{"formula": "K2CdSbH", "sg": "P21/m", "xc": "DFT (PBEsol)", "lowest zone-centre optic mode frequency (negative when imaginary) [cm⁻¹]": 51.25}
{"formula": "V8Ni7Rh", "sg": "Imm2, orthorhombic", "xc": "DFT (PBEsol)", "formation energy [eV/atom]": -0.15}